At the r2SCAN level, Ti3InN (Pm-3m) (-0.8% uniaxial strain along [001]) shows a calculated density of 6.144 g/cc, an avg. NN distance rNN of 2.264 angstrom, a shortest In–neighbor distance in the first coordination shell of 2.957 angstrom, a largest In–ligand distance in the first coordination shell of 2.977 angstrom and a mean lateral strain ε_lat of 0.531 %. Experiment gives unstrained Ti3InN (cubic, Pm-3m) a density of 6.15 g/cm³ (X-ray density).
According to PBEsol, Al2Pt (Cmc21, No. 36) has a calculated density of 8.820 g/cc, an avg. NN distance rNN of 2.578 angstrom, an a of 3.224 angstrom, a unit-cell parameter b of 8.461 angstrom, a unit-cell parameter c of 6.876 angstrom and an average Al-site bond length (12 nearest neighbors) of 2.862 angstrom. As measured, Al2Pt (Fm-3m) has a density of 7.963 g/cm³ (X-ray).
According to r2SCAN, AlBIn2N4 (Pm, No. 6) has a calculated density of 5.862 g/cc, an avg. NN distance rNN of 1.799 angstrom, an a of 5.018 angstrom, a unit-cell parameter b of 3.198 angstrom, a unit-cell parameter c of 5.711 angstrom and an angle between the a and c axes of the conventional cell of 91.53 deg.
According to r2SCAN, GaIn2PtZr4 (P4/mmm, No. 123) has a calculated density of 8.848 g/cc and an avg. NN distance rNN of 2.950 angstrom.